With PBEsol, we obtain for the band of the twist of GeH2 bonded to two Si (mixed with the wag of GeH2 bonded to two Si; one mode per cell) at the reacting site before the step Cl* + H* → HCl(g) (with both atoms from the first of two neighbouring top atoms that aren't dimerised (SiH-Cl and GeH-H); each site atom also has an outer H) on otherwise H-covered Si(001)-2×1 (2.4 nm² cell) (remark: not checked against measurements; rough, from few k-points) an infrared intensity per cell, sum of the two in-plane polarizations of 230 km/mol.
Calculations on the band of the bend of OH bonded to Hf and Si (mixed with the bend of OH bonded to Si; motion of the slab's own bonds; 2 modes per cell) at the reacting site after the step Hf-O-H* + SiH3(NiPr2) → Hf-O-SiH3* + HNiPr2 (earlier: HfCl4 binds at O-H and loses Cl as HCl, then H2O replaces the grafted group's Cl with OH, releasing HCl (three times)) on α-cristobalite SiO2(101) with 4.9 single silanols per nm² (1.6 nm² cell) with PBEsol (remark: not checked against measurements; the product may have lower forms) yield a surface-normal component of the infrared intensity per cell of 98 km/mol.
Calculations on the band of the bend of OH bonded to two Al (the 2nd highest in wavenumber of 3 such; 2 modes per cell) at the reacting site before the step O-H* + MoCl5 → O-MoCl4* + HCl on hydroxylated α-Al2O3(0001), with 15.3 bridging OH per nm² (1.4 nm² cell) with r2SCAN+rVV10 (remark: not checked against measurements; less sure, as it couples to atoms that were held) yield a surface-normal component of the infrared intensity per cell of 1.2 km/mol.
Calculations on the band of the antisymmetric Mo-C stretch of C bonded to Mo and O (mixed with the skeletal bend at Mo bonded to five C and O; skeletal bend at C bonded to Mo and O; the lower in wavenumber of 2 such; one mode per cell) at the reacting site after the step Mo(CO)6 → Mo(CO)5* + CO on hydroxylated m-HfO2(-111) (2.3 terminal OH and 2.3 μ-OH per nm²) (cell covering 1.3 square nanometres) with PBEsol (remark: not checked against measurements; the product may have lower forms) yield a surface-normal component of the infrared intensity per cell of 0.4 km/mol.
Calculations on the band of the rock of CH2 bonded to C and N (mixed with the rock of CH3 bonded to C; the lower in wavenumber of 2 such; one mode per cell) at the reacting site after the step N-H* + Hf(NEtMe)4 → N-Hf(NEtMe)3* + HNEtMe on AlN(10-10) with 1 ML NH2 atop surface Al and 1 ML H atop surface N (one per site) (cell covering 0.9 square nanometres) with PBEsol (remark: not checked against measurements; the product may have lower forms) yield a surface-normal component of the infrared intensity per cell of 5.6 km/mol.
Calculations on the band of the antisymmetric N-H stretch of NH2 bonded to Si (2 modes per cell) at the reacting site after the step N-H* + Hf(NEtMe)4 → N-Hf(NEtMe)3* + HNEtMe on β-Si3N4(0001) surface terminated with 6.0 NH2 and 6.0 NH per nm² (cell covering 1.5 square nanometres) with r2SCAN+rVV10 (remark: not checked against measurements; the product may have lower forms) yield a surface-normal component of the infrared intensity per cell of 0.3 km/mol.
Calculations on the band of the Ge-H stretch of GeH bonded to three Ge (2 modes per cell) at the reacting site after the step SiH3CH3(g) → SiH2CH3* + H* (at two bonded surface atoms (bare Ge and bare Ge)) on otherwise H-covered Ge(110) (1.4 nm² cell) with PBEsol (remark: not checked against measurements; the product may have lower forms) yield a surface-normal component of the infrared intensity per cell of 23 km/mol.
With r2SCAN+rVV10, we obtain for the band of the bend of NH bonded to three Ga (the higher in wavenumber of 2 such; 10 modes per cell) on GaN(10-10) with 1 ML OH atop surface Ga and 1 ML H atop surface N (one per site) (cell covering 1.0 square nanometres) (remark: not checked against measurements) a surface-normal component of the infrared intensity per cell of 19 km/mol.